| Crystal | Symmetry | System | Method | Remark | Result |
|---|---|---|---|---|---|
| a-SiO2 with OH:Si = 1:6 (Si36O75H6 cell) | - | one H2 molecule, at one cell's lowest site, centred 2.94 Å from the nearest atom of the undisturbed glass, closest contact H to O 2.71 Å | PBE0-D3(BJ) on r2SCAN+rVV10 geometries | not checked against measurements; the glass is a bond-switching model | gas insertion energy E_ins (w.r.t. the free gas, negative for binding) -0.13 eV |
| tetragonal (P42/nmc) HfO2 with Al on 12.5% of the cation sites and compensating vacancies on 3.12% of the O sites, with the dopants clustered on neighbouring sites | - | stress-free, Hf28Al4O62 cell | r2SCAN+rVV10 | the tetragonal cell is distorted, and is tetragonal only on average | ECN(Al) 4.4; d_mean(Al), bond length 1.826 Å; ECN(Hf) 6.4; d_mean(Hf), bond length 2.121 Å; ECN(O) 3.1; d_mean(O), bond length 2.075 Å |
| alpha-quartz SiO2 | P3_221, No. 154 | magnesium substitutional on silicon paired with a fluorine interstitial defect, charge -2, spin 1/2, about C1 symmetry, nucleus: Si with 4 O at 1.59 to 1.62 Å, 3.25 Å from the atom with the most spin | DD-PBE0 on HSE06 geometries | - | Voronoi spin population of the atom -0.001 electrons |
| the gas-phase ion-pair formation e⁻ + SiCl2(OH) → SiCl(OH)⁺ + Cl⁻ + e⁻ | - | - | ωB97M-V//ωB97X-D3(BJ) | not checked against measurements | thermochemical onset at 0 K 8.42 eV |
| gas-phase electron-impact dissociative ionization SnFBr2 + e⁻ → Br⁺ + SnFBr + 2e⁻ | - | - | B2GP-PLYP-D3(BJ)//ωB97X-D3(BJ) | not checked against measurements | thermochemical onset at 0 K 12.90 eV |
| amorphous Si3N4 with areal densities of 4.3 × 10¹⁴ NH2/cm² and 4.3 × 10¹⁴ NH/cm² | - | F atom (in F5Mo; bonded to Mo; F-Mo 1.88 Å; one of 4 alike) of reacted MoF6 (split into F5Mo (on N) and F (on Si)), coverage 0.86 per nm² | r2SCAN on r2SCAN+rVV10 geometries | one small patch, and a learned potential made the glass; the surface is metastable, as it has a lower form; other products may be lower | ground-state QTAIM charge of F -0.63 e; F Bader charge (core-hole state, incl. hole charge) 0.03 e; Bader electrons gained by the adsorbate upon core-hole creation (overestimates the charge transfer) 0.25; range of initial-state F 1s core-level shifts among like atoms (max − min) 0.18 eV |
| amorphous form of InGaZnO4 | - | In atom (bonded to 5 O; to 6 O without the defect; 3.43 Å from the defect) at interstitial H (charge -1; as H on metal; nearest metals In at 1.7 Å, Ga at 1.9 Å, Ga at 2.9 Å, In at 3.4 Å and In at 3.5 Å) | r²SCAN | not checked against measurements; a learned potential made the glass; usually not the lowest form at this charge; without the cell's charged background, about 0.2 eV higher per unit of positive charge; with the core hole its sign may differ | initial-state In 1s core-level shift (CLS) from the mean In binding energy in the defect-free film 0.12 eV; initial-state In 1s core-level binding energy shift relative to the same atom in the defect-free structure -0.17 eV |
| O vacancy in an O-enriched stack of amorphous Al2O3 between W(110) electrodes, 6.2 extra O per nm² | - | 1.4 Å from the electrode's outer plane at interface 2, at a site bonded to 1 Al + 3 W, 8.8×10¹³ per cm² | LAK | one site in one model; not checked against measurements | formation energy at the metal gate Fermi level, chemical potential from O2 molecules 4.16 eV; scavenging energy for moving this site's O to an interstitial site inside the electrode (negative = favourable) 4.95 eV; energy to move O from this site to the nearer interface (negative if favorable) 0.19 eV |
| aqueous-phase hydrolysis of the Si-O linkage by H3O⁺ in the Si(OSiH3)(CH3)2-OSiH3 cluster representing a low-κ organosilicate dielectric | - | 3 further explicit waters, etchant at 1 mol/L, associative path | PBE0-D3(BJ)/SMD//B3LYP-D4 | this method missed its lab check; probably too high, as the hydronium must stay beside the bond | free energy of the pre-reaction complex with respect to the isolated reactants at 25 °C 27.3 kJ mol⁻¹; activation free energy ΔG‡ from the isolated reactants to TS1 at 25 °C (H transfer with formation of the Si-O bond) 90.5 kJ mol⁻¹; free energy ΔG of the reaction intermediate referenced to infinitely separated reactants (adduct, 25 °C) 84.3 kJ mol⁻¹; ΔG of the product complex vs. separated reactants (25 °C) 47.2 kJ mol⁻¹ |
| gaseous Zr(OtBu)2 | - | name: bis(tert-butoxo)zirconium | binary-encounter-Bethe (BEB) theory on Hartree-Fock orbitals with an ωB97M-V threshold | not checked against measurements; Hartree-Fock's electronic state may differ from DFT's; spin-contaminated | peak total electron-impact ionisation cross-section 28.2 Å²; electron energy at the peak of the ionisation cross section 76 eV |
| the gas-phase oxidative addition Pt(CH3)2(CO) + SiH4 → PtH(SiH3)(CH3)2(CO) | - | - | ωB97X-D3(BJ) | the bond is only partly broken in the product | silicon–hydrogen distance across the broken bond in the product 1.71 Å; Mayer's bond order for the ruptured silicon-hydrogen bond in the reaction product 0.49; new Pt–Si bond length in the product 2.41 Å; product Mayer bond order for the newly created Pt–Si bond 0.65; new Pt–H bond length in the product 1.67 Å; product Mayer bond order for the newly created Pt–H bond 0.46 |
| Ca-substituted wurtzite ZnO (8.33% cation-site substitution) | - | (0001) film at +1% biaxial strain, one quasi-random Zn44Ca4O48 cell | r²SCAN | the same calculation in r2SCAN+rVV10 missed its lab check | in-plane optical dielectric constant (perpendicular to c) 4.18; high-frequency relative permittivity ε_∞ along c 4.20 |